NbOTe in Cmmm, No. 65 by DFT (PBE) → E_f -1.2 eV atom⁻¹
TaW2 in I4/mmm by DFT (PBEsol) → E_f -0.1 eV atom⁻¹
ScBN2 in Cm by PET-OMAD-S (machine-learned potential) (remark: doubtful: it includes the strain energy of another functional's geometry) → E_f -1.1 eV atom⁻¹
intermetallic TaMo2Co8Ni in Pmm2, No. 25 by DFT (PBEsol) (remark: doubtful: it includes the strain energy of another functional's geometry) → E_f -0.1 eV atom⁻¹
BiCu2SbTe4 in P2_1/m, No. 11 by r2SCAN+D3(BJ) (remark: doubtful: it includes the strain energy of another functional's geometry) → E_f -0.1 eV atom⁻¹
W3NbGe2Si6 in Cm, No. 8 by DFT (PBE) (remark: doubtful: it includes the strain energy of another functional's geometry) → E_f -0.3 eV atom⁻¹
GeS in R3m, No. 160 by DFT-LDA → E_f -0.4 eV atom⁻¹; vs experimental value: GeS (orthorhombic, Pnma): formation enthalpy = -69 kJ/mol
scandium indium nitride Sc2InN3 in Immm, No. 71 by AM05 (remark: doubtful: it includes the strain energy of another functional's geometry) → E_f -1.2 eV atom⁻¹
calcium thallium carbide CaTl2C2 in P-3m1, No. 164 by DFT-LDA (remark: doubtful: it includes the strain energy of another functional's geometry) → E_f 0.9 eV atom⁻¹
yttrium rhenium oxide Y2ReO5 in P4/n, No. 85 by r2SCAN+D3(BJ) → E_f -3.1 eV atom⁻¹
Hf2S3Se in P3m1, No. 156 by PET-OMAD-S (machine-learned potential) (remark: doubtful: it includes the strain energy of another functional's geometry) → E_f -1.5 eV atom⁻¹
MgZnSe2 in R3m by r2SCAN meta-GGA (remark: doubtful: it includes the strain energy of another functional's geometry) → E_f -1.1 eV atom⁻¹